DFT results

| Formula | Case | Functional | Remark | k_B T² d ln k/dT for the reaction from the adsorbed state at 250 °C [eV] | log10 of the rate constant from the adsorbed state in s⁻¹ at 250 °C | log10 of the rate constant of the reverse reaction in s⁻¹ at 250 °C | log10 of the reactive sticking coefficient at 250 °C |
|---|---|---|---|---|---|---|---|
| amorphous HfO2 with 6.7 OH/nm² | reaction [C6H5O3P]H* + Hf(NMe2)4 → [C6H5O3P]Hf(NMe2)3* + HNMe2 (Hf(NMe2)4 = tetrakis(dimethylamido)hafnium) at a full inhibitor layer of phenylphosphonic acid (bound by PhPO3H2 + OH* → PC6H5O3* + H* + H2O; 3.3 per nm²), in-plane cell area 1.19 nm², pressure of the gas 10 Pa | transition-state theory on optB88-vdW//r2SCAN+rVV10 | not checked against measurements; from a constrained structure, not a true saddle; one patch of a glass that a learned potential made; the top may be a constrained point on the way into the layer; with estimated vibrations | 1.15 | -1.3 | 8.7 | -9.0 |